Simulation summary

[B2GP-PLYP-D3(BJ)//ωB97X-D3(BJ)] gas-phase dissociative ionization e⁻ + SbMe2(OiPr) → SbMe(OiPr)⁺ + CH3 + 2 e⁻ (remark: not checked against measurements): thermochemical threshold at 0 K = 9.41 eV
[ωB97M-V//ωB97X-D3(BJ)] the gas-phase ion-pair formation e⁻ + AsMe2(tBu) → AsMe(tBu)⁺ + CH3⁻ + e⁻ (remark: not checked against measurements): thermochemical threshold at 0 K = 9.98 eV
[ωB97M-V//ωB97X-D3(BJ)] the gas-phase dissociative electron attachment e⁻ + NiF(iPr-amd) → NiF⁻ + iPr-amd, iPr-amd: N,N'-diisopropylacetamidinato (remark: not checked against measurements; a ground state's spin is unsure; an electronic state is unsure): thermochemical threshold at 0 K = 2.41 eV
[B2GP-PLYP-D3(BJ)//ωB97X-D3(BJ)] gas-phase reaction e + Mn(SiH3)(CO)4 → CO⁺ + Mn(SiH3)(CO)3 + 2e (remark: not checked against measurements; the double hybrid and the other functionals disagree; a ground state's spin is unsure; spin-contaminated): thermochemical threshold at 0 K = 16.68 eV